Calculated properties

- indium gallium oxide (amorphous, 1 In per 2 Ga), O atom (bonded to 1 In and 2 Ga; 3.59 Å from the defect) at interstitial H (charge -1; as a hydroxyl; nearest metals Ga at 2.3 Å, Ga at 2.4 Å, Ga at 2.6 Å, Ga at 3.0 Å and In at 3.3 Å): r2SCAN (remark: such values missed their lab check; a learned potential made the glass; metals trap two of the electrons, and in HSE06 such forms are almost never as stable as charge +1) C_Q(¹⁷O) 5.52 MHz, electric field gradient asymmetry parameter 0.60
- a-In–Ga–Zn–O with cation ratio In:Ga:Zn = 4:1:1, O atom (bonded to 2 In and 1 Ga; to 3 In and 1 Ga without the defect; 3.48 Å from the defect) at an O vacancy holding one H (charge -1; as H on metal; the missing O was bonded to 4 In; nearest metals In at 1.8 Å, In at 2.1 Å, In at 2.5 Å, In at 2.5 Å and Ga at 3.4 Å): LAK on r2SCAN geometries (remark: such values missed their lab check; a learned potential made the glass; it may ionize in a larger cell; metals trap two of the electrons, and in HSE06 such forms are almost never as stable as charge +1) C_Q(¹⁷O) 3.62 MHz
- indium zinc oxide (amorphous, 1 In per 1 Zn), O atom (bonded to 3 In and 1 Zn; 3.99 Å from the defect) at interstitial H (charge +1; as a hydroxyl; nearest metals In at 2.6 Å, Zn at 2.6 Å, In at 2.6 Å, In at 2.7 Å and In at 3.2 Å): r2SCAN (remark: such values missed their lab check; a learned potential made the glass) C_Q(¹⁷O) 2.31 MHz, electric field gradient asymmetry parameter 0.57
- a-In–Ga–Zn–O with cation ratio In:Ga:Zn = 1:4:1, O atom (bonded to 2 Ga and 1 Zn; 3.43 Å from the defect) at an O vacancy (charge +2; the missing O was bonded to 2 Ga and 2 Zn; nearest metals Ga at 2.0 Å, Zn at 2.4 Å, Ga at 2.8 Å, Zn at 2.9 Å and Zn at 3.3 Å): r2SCAN (remark: such values missed their lab check; a learned potential made the glass) C_Q(¹⁷O) 3.28 MHz, electric field gradient asymmetry parameter 0.84